Ba2CrCl6 (No. 14)
functional: r2SCAN+U+rVV10
saturation magnetization: 0.19 T

Rb2Cu3F8 (No. 12)
functional: r2SCAN+U
saturation magnetization: 0.16 T

MnCr2Te4 (No. 43)
functional: DFT (r2SCAN)
saturation magnetization: 0.72 T
spin polarization at the Fermi level: 98 %

Ni2PdSe4 (No. 227)
functional: DFT (r2SCAN)
saturation magnetization: 0.038 T
spin polarization at the Fermi level: 33 %

Y2Sb (No. 139)
functional: r2SCAN+rVV10
saturation magnetization: 0.14 T
spin polarization at the Fermi level: -1 %

MnV3(PO4)4 (No. 6)
functional: r2SCAN+U
saturation magnetization: 0.42 T

Ba5Sr4 (No. 139)
functional: DFT (r2SCAN)
saturation magnetization: 0.015 T
spin polarization at the Fermi level: -1 %

Ni3Pt7 (No. 12)
functional: DFT (r2SCAN)
saturation magnetization: 0.40 T
spin polarization at the Fermi level: -30 %

MnCo4Ni4 (No. 139)
functional: DFT (r2SCAN)
saturation magnetization: 1.61 T
spin polarization at the Fermi level: -67 %

Co2Ge3 (No. 15)
functional: DFT (r2SCAN)
saturation magnetization: 0.023 T
spin polarization at the Fermi level: 40 %

ordered Na0.5Li1.5USe3 (No. 12)
functional: DFT (r2SCAN)
saturation magnetization: 0.16 T
spin polarization at the Fermi level: 100 %

NpFe (No. 227)
functional: DFT (r2SCAN)
saturation magnetization: 0.39 T
spin polarization at the Fermi level: 75 %

Ag2IrBr4F2 (No. 12)
functional: r2SCAN+rVV10
saturation magnetization: 0.059 T
spin polarization at the Fermi level: -93 %

HgNpSnBr6 (No. 149)
functional: r2SCAN+rVV10
saturation magnetization: 0.10 T

CaPd3V4O12 (No. 148)
functional: r2SCAN+U
saturation magnetization: 0.23 T
spin polarization at the Fermi level: 89 %

TiV2Ir (F-43m)
functional: DFT (r2SCAN)
saturation magnetization: 0.18 T
spin polarization at the Fermi level: -78 %

Co8Cu (No. 139)
functional: DFT (r2SCAN)
saturation magnetization: 1.75 T
spin polarization at the Fermi level: -60 %

Li2FeCrO4 (No. 2)
functional: r2SCAN+U
saturation magnetization: 0.33 T

eta-carbide W3Mn3C
functional: DFT (r2SCAN)
saturation magnetization: 0.40 T
spin polarization at the Fermi level: 10 %

Mo5Cr3 (No. 65)
functional: DFT (r2SCAN)
saturation magnetization: 0.081 T
spin polarization at the Fermi level: -10 %

CoNi2PtN (No. 123)
functional: DFT (r2SCAN)
saturation magnetization: 0.70 T
spin polarization at the Fermi level: -71 %

Ba4RhBi (No. 15)
functional: DFT (r2SCAN)
saturation magnetization: 0.013 T
spin polarization at the Fermi level: -23 %

Gd3BiRh4O14 (No. 166)
functional: DFT (r2SCAN)
saturation magnetization: 1.02 T
spin polarization at the Fermi level: -30 %

CuV4O11 (Cm)
functional: DFT (r2SCAN)
saturation magnetization: 0.063 T